Calculated properties

compound	space group	case	functional	static εr	measured
fergusonite LaNbO4	C2/c	+1.6% uniaxial strain along [001]	PBEsol	25	unstrained LaNbO4 (C2/c): static permittivity 19.3 (microwave dielectric ceramic)